Simulation summary

Na$_4$RuH$_6$ (R-3c, #167), Rh-on-Ru substitution, on 1 of 4 sublattice sites by SCAN (remark: doubtful) => net spin magnetisation per cell 0.407 Bohr magnetons, maximum site-projected spin moment 0.112 Bohr magnetons
Mg$_3$Zn$_4$S$_2$Se$_5$ (R3m, #160), Sb-on-S substitution (next to 4 Zn), on 1 of 6 sublattice sites by GAM => net spin magnetisation per cell 1 Bohr magnetons, maximum site-projected spin moment 0.227 Bohr magnetons
Hf$_3$GeO$_8$ (P2/m, #10), neutral vacancy on the Hf sublattice (site 2 of 2), 24-atom simulation cell by r2SCAN => net spin magnetisation per cell 4 Bohr magnetons, maximum site-projected spin moment 0.726 Bohr magnetons
orthorhombic YTiO$_3$, P-on-O substitution (5-fold site), on 1 of 24 sublattice sites by r2SCAN => net spin magnetisation per cell 7 Bohr magnetons, maximum site-projected spin moment 0.727 Bohr magnetons